## Zr₃NbFe₂ (P4/mmm)
DFT (PBEsol) results
volume: 16.8 Å³ per atom

## Y₆AsBi₃Sb₂ (C2)
DFT (r2SCAN) results
volume: 29.8 Å³ per atom